Computed values

Hf₂Pd₂AlSb (I-42d) by r2SCAN → electron effective mass m* 0.58 m₀
Cs3Sr(AsO4)2 (C2/m) by r2SCAN → electron effective mass m* 5.10 m₀
CsYFeS₃ (P2₁/m) by r2SCAN+rVV10 → electron effective mass m* 13.00 m₀
LaP₂ (P2₁/c) by r2SCAN → electron effective mass m* 0.40 m₀
Li₃BaCrN₃ (R-3) by r2SCAN → electron effective mass m* 4.60 m₀
Rb₂In₂Sb₂O (C2/m) by r2SCAN+rVV10 → electron effective mass m* 0.28 m₀
BaRuTaO6 (P312) by r2SCAN → electron effective mass m* 6.50 m₀
K₂NaSbCl₆ (P2₁/c) by r2SCAN+rVV10 → electron effective mass m* 1.20 m₀